Formula & Symmetry & Case & Functional & Lattice constant a [Å] & Lattice constant c [Å] & Density [g/cm³] & Mean distance to the nearest neighbour [Å] & Mean distance from the Sb site to its 4 nearest neighbours [Å] \\
\hline
ordered In0.4Al0.6Sb & I-4m2, no. 119 & at p = 1 GPa & HSE06 & 4.439 & 31.37 & 4.940 & 2.693 & 2.719 \\